| Compound | Space group | Case | Functional | Remark | Result | expt. |
|---|---|---|---|---|---|---|
| CoSi₂ (100) | Fm3̄m | outer planes as cut: Si2/Co/Si2/Co at depths of 0.0/1.3/2.7/4.0 Å | rev-vdW-DF2 | not checked against measurements | workfunction 4.9 eV | CoSi2 (Fm-3m): work function 4.55 eV (polycrystal) |
| isolated O⁰–I⁰ atom pair | - | energies in the center-of-mass system, collision at zero impact parameter, lowest state found | scalar-relativistic ωB97M-V | not checked against measurements | distance of closest approach at 1 eV 1.506 angstrom; distance of closest approach at 3 eV 1.445 angstrom; distance of closest approach at 10 eV 1.321 angstrom; distance of closest approach at 30 eV 1.156 angstrom; distance of closest approach at 100 eV 0.932 angstrom; distance of closest approach at 300 eV 0.695 angstrom | - |